Simulation summary

Ga4NP2As [Cm] by SevenNet-0 (machine-learned potential) (remark: without LO-TO splitting) -> highest zone-center phonon frequency 377 cm⁻¹
alpha-ThSi2-type LaSi2 [I41/amd] by PET-MAD-S 1.6 (machine-learned potential) (remark: without LO-TO splitting) -> highest zone-center phonon frequency 394 cm⁻¹
ordered Na<sub>0.75</sub>Li<sub>0.25</sub>HS [P1, #1] by r2SCAN meta-GGA (remark: without LO-TO splitting) -> highest zone-center phonon frequency 2663 cm⁻¹
ordered Ga<sub>0.4</sub>Al<sub>0.6</sub>As [Cm, #8] by DFT-LDA -> volume 22.3 Å³ per atom
Al<sub>2</sub>BAs<sub>3</sub> [I-4m2, #119], under biaxial strain of -1.5% in the (001) plane by DSH -> calculated smallest direct gap 1.707 eV
Zr<sub>3</sub>C<sub>2</sub> [P-3m1, #164], under biaxial strain of +0.75% in the (11-20) plane by PET-MAD-S 1.6 (machine-learned potential) -> energy relative to the unstrained cell 1.459 meV/atom, mean in-plane stress, positive in tension 1.909 GPa
AuSr<sub>2</sub> [Fm-3m, #225] by r2SCAN meta-GGA -> density of states within about 0.2 eV of the Fermi level 1.059 states/eV per atom, mean Fermi velocity 3.633 10⁵ m/s, Drude plasma energy (mean over directions) 3.436 eV, resistivity times mean free path, ρλ (mean over directions) 17.91 10⁻¹⁶ Ω m²
Ga<sub>3</sub>AlAs<sub>3</sub>Bi [R3m, #160] by HSE06 hybrid DFT -> formation energy -0.33 eV per atom
ordered Mg<sub>0.5</sub>Cd<sub>0.5</sub>Sc<sub>4</sub>Zr [I4/mmm, #139], under biaxial strain of -0.8% in the (110) plane by AM05 -> density of states within about 0.4 eV of the Fermi level 1.444 states/eV per atom
Mg2Si2PSbAs2 [C2] by GGA-PBEsol -> hole mass (harmonic mean over directions) 0.231 m_e, shear modulus (Hill average) 25.17 GPa, Young's modulus (Hill average) 66.28 GPa, highest zone-centre vibration of the computed cell 452.2 cm⁻¹, energy of mixing from Mg2Si2PAs3 and Mg2Si2PSb3 in the C2 structure 6.037 meV/atom, Poisson's ratio (Hill average) 0.317
PbMgF<sub>6</sub> [R-3, #148] by QSGW -> calculated smallest direct gap 9.165 eV
Y<sub>2</sub>S<sub>2</sub>Se [Immm, #71] by PET-OMat-S+D3(BJ) (machine-learned potential) (remark: without LO-TO splitting) -> highest zone-center phonon frequency 309 cm⁻¹
Ga<sub>2</sub>ZnSc<sub>3</sub> [P4/mmm, #123] by PET-OMAD-S (machine-learned potential) -> formation energy -0.58 eV per atom
GaTa [Cmcm, #63] by HSE06 hybrid DFT -> density of states within about 0.2 eV of the Fermi level 0.179 states/eV per atom, mean Fermi velocity 5.500 10⁵ m/s
CeTeH [P6<sub>3</sub>/mmc, #194] by PBEsol+SOC -> net magnetic moment 0.32 μB per atom
AuBa<sub>2</sub>Sb [Amm2, #38] by GGA-PBEsol -> formation energy -0.86 eV per atom
GaInSSe<sub>2</sub> [Cc, #9] by HISS -> calculated smallest direct gap 2.527 eV
YGe<sub>3</sub> [Cmcm, #63], +2% [010] uniaxial strain, lateral dimensions fixed by CHGNet 0.3.0 (machine-learned potential) -> energy relative to the unstrained cell 2.057 meV/atom, uniaxial stress, positive in tension 1.451 GPa
ScAg<sub>2</sub>BO<sub>4</sub> [I-4, #82] by r2SCAN meta-GGA -> mean electron effective mass 0.48 electron masses
GaV<sub>4</sub>ZnC<sub>2</sub> [P-6m2, #187] by HSE06 hybrid DFT -> calculated band gap 0.00 eV
Mo<sub>3</sub>S<sub>3</sub>Se<sub>2</sub>Te [Cm, #8], under biaxial strain of -1.5% in the (001) plane by MACE-MPA-0+D3(BJ) (machine-learned potential) -> lowest optical phonon at the zone centre (negative if imaginary) 99.86 cm⁻¹
ordered Na<sub>1.75</sub>Li<sub>0.25</sub>S [Pm, #6] by HSE06 hybrid DFT -> calculated band gap 3.40 eV
Mo<sub>2</sub>NbSi<sub>6</sub> [C222, #21], under biaxial strain of -2% in the (001) plane by SevenNet-0 (machine-learned potential) -> volume 13.8 Å³ per atom
In<sub>3</sub>Sc<sub>2</sub>YTe<sub>4</sub>S<sub>2</sub> [C2, #5] by r2SCAN meta-GGA -> formation energy -1.22 eV per atom